Calculated properties

r²SCAN+rVV10 run on a free-standing (001) film of 6 cation layers cut from polar orthorhombic (Pca21) Hf0.5Zr0.5O2, polar axis c, Hf and Zr in alternate planes, bare, faces named by its polarization as cut (remark: not checked against measurements; the film left that phase as it relaxed, and what it became depends on the search) finished: mean cation–O bond length for 2-coordinate O on the positively polarized surface = 2.02 Å, average Bader charge of O_2c on the P+ surface = -1.27 e, mean cation–O bond length for 3-coordinate O on the positively polarized surface = 2.09 Å, average Bader charge of O_3c on the P+ surface = -1.32 e
RPBE//r²SCAN+rVV10 run on Re(0001) with 3.8 Cl per nm² on its terrace, etch step *ReCl3 + *Cl → ReCl4(g) (the Re is an adatom, and takes Cl from the terrace), 1.05 nm² cell (remark: not checked against measurements) finished: reaction energy with the product kept adsorbed in its lowest-energy geometry found = 0.45 eV
HSE06 on r²SCAN geometries run on amorphous InGaZnO4, Ga atom (bonded to 5 O; to 6 O without the defect; 3.97 Å from the defect) at an O vacancy (charge +2; the missing O was bonded to 1 In, 1 Ga and 1 Zn; nearest metals In at 2.1 Å, Zn at 2.2 Å, Ga at 2.4 Å, Zn at 2.9 Å and Zn at 3.0 Å) (remark: such values missed their lab check; a learned potential made the glass) finished: ⁷¹Ga quadrupolar coupling constant C_Q = 14.6 MHz
LAK + Boltzmann transport run on MnP-type NiSi(010) + 1 adsorbed F atom per cell, 114 Å² surface cell (remark: the same calculation in r2SCAN missed its lab check on pure metals) finished: 1 - p (0 for a specular surface) = 0.567, surface-scattering contribution to the resistivity–thickness product per surface, thick-film limit, averaged over current directions = 12.32 μΩ cm nm, excess resistivity × film thickness per surface, thick-film limit, for current flow along [100] = 8.81 μΩ cm nm, excess resistivity × film thickness per surface, thick-film limit, for current flow along [001] = 15.85 μΩ cm nm, σd (diffuse scattering, per defect) = 19.0 Å², rise in ρd above the clean-surface value, normalised to one defect per nm² = 4.14 μΩ cm nm
HSE06 on r²SCAN geometries run on amorphous Ga-Zn mixed oxide with a molar Ga-to-Zn ratio of 1:5, O atom (bonded to 1 Ga and 3 Zn; 3.43 Å from the defect) at interstitial H (charge +1; as a hydroxyl; nearest metals Ga at 2.3 Å, Zn at 2.6 Å, Ga at 2.7 Å, Zn at 2.9 Å and Zn at 3.1 Å) (remark: such values missed their lab check; a learned potential made the glass) finished: ¹⁷O QCC (C_Q) = -2.63 MHz
r2SCAN run on O at the Σ9 (221)[1-10] symmetric tilt grain boundary in fcc Ir, one solute atom per 0.89 nm² (remark: not checked against measurements) finished: free-surface segregation energy, ΔE_seg^FS, relative to substitutional solute in bulk Ir, for the lowest-energy site on either fracture surface (negative = segregation favored) = -4.30 eV
DD-PBE0 on HSE06 geometries run on cubic diamond (carbon), monovacancy complexed with interstitial H, charge -1, spin 1, about C3v symmetry, nucleus: C with 4 C at 1.49 to 1.55 Å, 1.49 Å from the atom with the most spin, mean of 3 alike finished: isotropic ¹³C hyperfine coupling constant = -9.20 MHz, ¹³C anisotropic hyperfine parameter b (A∥ = a + 2b) = 0.65 MHz, ∫(ρ↑ − ρ↓) dV over the atom's Voronoi cell = -0.006 electrons
r²SCAN+rVV10 run on amorphous AlN, reaction Al-N + NH3 → Al-NH2 + H-N of one molecule with one Al-N bond, at one 2.06 Å bond picked for a low transition state, with the attacked Al bonded to 5 N, and the leaving N to 4 Al at angles of 99°, 116° and 137° to the bond, with the molecule beside it, before it reacts (remark: a learned potential made the glass; other bonds change too) finished: r(Al_attacked–N_leaving) = 2.15 Å, Al–N_mol distance at the attacked Al = 2.70 Å, distance d(N–H) between the molecule's N and the H being transferred = 1.07 Å, distance between the leaving N and the transferred H = 1.60 Å
transition-state theory on PBE0-D3(BJ) on r²SCAN+rVV10 geometries run on hydrogenated amorphous silicon carbide (SiC:H) with 42% H (modelled as Si40C44H60), one Ne atom (remark: not checked against measurements; the glass is a bond-switching model; uncertain by an order of magnitude or more; a real film may be far more permeable) finished: log₁₀[P/(mol m⁻¹ s⁻¹ Pa⁻¹)] for the dilute gas at 25 °C, 5-cell median = -29.3, log₁₀[P/(mol m⁻¹ s⁻¹ Pa⁻¹)] for the dilute gas at 200 °C, 5-cell median = -23.6, log₁₀[P/(mol m⁻¹ s⁻¹ Pa⁻¹)] for the dilute gas at 400 °C, 5-cell median = -20.7
r²SCAN+rVV10 run on CH4 on a free-standing WS2 monolayer, coverage 0.72 per nm², intact finished: Bader charge on the adsorbate (net, positive for electron loss) = 0.00 e, change in vacuum level on adsorption = -0.02 eV
RPBE on rescaled r²SCAN geometries run on NiAl (nickel monoaluminide) (Pm-3m, No. 221), freestanding 1.29-nm-thick (100)-oriented thin film, 9 atomic layers, both faces Al-terminated, with 6.1 O atoms/nm² adsorbed in an ordered layer on the top face (remark: this method missed its lab check on elements' work functions) finished: mean work function φ (upper and lower surfaces) = 4.59 eV
CCSD(T)//PBE0-D3(BJ) run on gas-phase reaction CHBr3 → CHBr2 + Br finished: bond dissociation enthalpy (BDE) at 298 K = 249.4 kJ mol⁻¹